Task: estimate the PET-OMAD-S+D3(BJ) (machine-learned potential) result for Y2Sc4AlN7 (space group I4mm).
Answer: volume 11.6 Å³/atom

Q: What does rev-vdW-DF2 give for CrSe2 (space group P-3m1) ((0001) biaxial strain, ε = -0.75%)?
A: The net magnetic moment is 0.73 μB/atom.